DFT results

[r²SCAN] Al2CuTa3 [P2/m]: electronic DOS in a window of about ±0.2 eV centered on the Fermi energy = 0.495 states/eV per atom, ħω_p (directional average) = 4.646 eV, direction-averaged resistivity scaling figure of merit (ρ0λ) = 12.66 10⁻¹⁶ Ω m²
[HSE] ordered Al0.5In0.5P0.75Sb0.25 [Pmm2]: mean nearest-neighbour (NN) distance of aluminum for a coordination number of 4 = 2.467 Å
[GGA-PBEsol] Ta2W3CN4 [P3m1] (remark: without LO-TO splitting): highest phonon wavenumber at q = 0 (without LO–TO splitting) = 686 cm^-1
[WC] Al3AsP2 [P3m1], uniaxially strained by +1.5% along [1-100]: strain-induced change in total energy = 1.724 meV/atom, axial stress under uniaxial loading (tensile positive) = 1.753 GPa
[PET-MAD-S 1.6 (machine-learned potential)] InAl3As3N [Pm]: average volume per atom = 20 Å^3/atom
[BEEF-vdW] CoMo [P4/mmm], (001) plane strained biaxially by +2%: wavenumber of the lowest-lying optical phonon at the Brillouin zone centre (negative if imaginary) = 167.4 cm^-1
[GGA-PBEsol] CsF6GeLi [P312], (0001) plane strained biaxially by +1.5%: wavenumber of the lowest-lying optical phonon at the Brillouin zone centre (negative if imaginary) = 47.84 cm^-1
[r²SCAN] ordered In0.8Ga0.2As [Imm2], uniaxially strained by -1% along [100]: maximum distance from As to its first-shell neighbors = 2.649 Å, mean lateral strain ε_lat = 0.260 %
[rev-vdW-DF2] Mo2Si3Ti [Amm2], uniaxially strained by +1.5% along [010]: electronic DOS in a window of about ±0.2 eV centered on the Fermi energy = 0.176 states/eV per atom, strain-induced change in total energy = 2.944 meV/atom, axial stress under uniaxial loading (tensile positive) = 4.322 GPa
[r²SCAN] In2S3SnTe2 [P1]: average volume per atom = 35 Å^3/atom
[SCAN+rVV10] As2Ga7P5 [R3m] (remark: doubtful: it includes the strain energy of another functional's geometry): formation energy per atom = -0.4 eV/atom
[DD-PBE0] O3Y2 [P63/mmc]: computed bandgap = 5.8 eV [lab value: O3Y2 (Ia-3): band gap = 5.6 eV (approximate)]
[GGA-PBEsol] CuMg2Sn [P4/mmm]: average volume per atom = 19 Å^3/atom
[r²SCAN] AlAuMg4 [I422]: ρ = 4.400 g/cc, average nearest-neighbour interatomic distance = 2.792 Å, mean Au-site bond distance (CN = 10) = 2.819 Å
[GGA-PBEsol] Bi2O2Se [I4/mmm], uniaxially strained by +1% along [001] (remark: without LO-TO splitting): highest phonon wavenumber at q = 0 (without LO–TO splitting) = 434 cm^-1
[LDA] Ga2La3 [I4/mmm]: formation energy per atom = -0.4 eV/atom